ZrTeS (C2/m, monoclinic) | r2SCAN+rVV10 | elastic constant (C44): 32.6 GPa | elastic constant (C55): 16.4 GPa | elastic constant (C66): 15.9 GPa | elastic constant (C15): 0.3 GPa | elastic constant (C25): -5.3 GPa | elastic constant (C35): -22.2 GPa
Sc6InSi2 (Immm) | r2SCAN | electrons per atom (filled shells, Sc 3d): 1.8 | band centre from the Fermi level (filled shells, Sc 3d): -1.37 eV | electrons per atom (filled shells, In 5s): 1.3 | band centre from the Fermi level (filled shells, In 5s): -5.90 eV | electrons per atom (filled shells, In 5p): 2.9 | band centre from the Fermi level (filled shells, In 5p): -2.02 eV
Sc2Cr4Ge3C3 (C2/c) | r2SCAN | mean Bader basin volume (Sc): 10.0 Å³ | mean Bader basin volume (Cr): 9.7 Å³ | mean Bader basin volume (Ge): 20.1 Å³ | mean Bader basin volume (C): 11.7 Å³
CH₃N₅OZn (Pbcm, orthorhombic) | r2SCAN+rVV10 | hole mass (along c): 2.1 m_e | hole mass (along a): 6.6 m_e | hole mass (along b): 28 m_e
SrGa₄Al₂ (Immm, orthorhombic) | r2SCAN | absorption of a small sphere in water (400 to 700 nm): 9.7 μm²/μm³ | absorption of a small sphere in water (700 to 1350 nm): 3.5 μm²/μm³
Ca₃SiO₅ (C3S) (P6₃mc, hexagonal) | r2SCAN+SOC | valence spin splitting: 0.00 meV | conduction spin splitting: 0.00 meV
Ni₂SbO₃ (P1̄, triclinic) | r2SCAN+U | bulk modulus: 93 GPa
W₂Rh₃Zn (P4/mmm, tetragonal) | r2SCAN | mean interband ε2 from 800 to 2500 nm: 32
A15 Nb3Ga (Pm-3n) | r2SCAN | interband ε2 (0.5 eV): 116 | interband ε2 (0.75 eV): 53 | interband ε2 (1 eV): 25 | interband ε2 (1.25 eV): 29 | interband ε2 (1.5 eV): 30 | interband ε2 (2 eV): 30
CuHfF₆ (Fm3̄m, cubic) | r2SCAN | cohesive energy with spin-orbit coupling: 5.08 eV/atom
K₂HfF₆ (potassium hafnium fluoride) (Fm3̄m, cubic) | r2SCAN | energy above hull: 92 meV/atom | cohesive energy: 5.10 eV/atom | density: 4.00 g/cm³ | formation energy with spin-orbit coupling: -3.619 eV/atom [experiment: K2HfF6 (C2/c): density = 4.76 g/cm³]
Ca₂BN₂H (Pnma, orthorhombic) | r2SCAN | electrons per atom (filled shells, B 2p): 1.5 | band centre from the valence band top (filled shells, B 2p): -3.19 eV | electrons per atom (filled shells, N 2p): 4.5 | band centre from the valence band top (filled shells, N 2p): -2.33 eV | electrons per atom (filled shells, H 1s): 1.6 | band centre from the valence band top (filled shells, H 1s): -1.88 eV
SrGdAgSe₂S (Cmcm, orthorhombic) | r2SCAN+rVV10 | field gradient Vzz (Gd): 4.46 ×10²¹ V/m² | field gradient's asymmetry (Gd): 0.31 | quadrupole coupling size (Gd): 137 MHz | highest NQR line (Gd): 69.6 MHz | field gradient Vzz (Se): 10.7 ×10²¹ V/m² | field gradient's asymmetry (Se): 0.03
BaCu₆P₂ (P4/mmm, tetragonal) | r2SCAN (remark: metallic, and in good metals electrons carry most of the heat) | bulk over shear modulus: 2.55 | longitudinal sound speed: 4.36 km/s | transverse sound speed: 2.21 km/s | mean sound speed: 2.48 km/s | Debye temperature: 293 K | minimum lattice thermal conductivity: 0.77 W/(m K)
SrCrN2 (Cmce) | r2SCAN | mean Bader basin volume (Sr): 17.7 Å³ | mean Bader basin volume (Cr): 8.9 Å³ | mean Bader basin volume (N): 15.9 Å³
Hf₄Fe₄Si₇ (I4/mmm, tetragonal) | r2SCAN | shear modulus: 124 GPa | Young's modulus: 298 GPa | Poisson ratio: 0.21 | density: 8.98 g/cm³ | hydrostatic bulk modulus: 170 GPa | universal anisotropy index: 0.09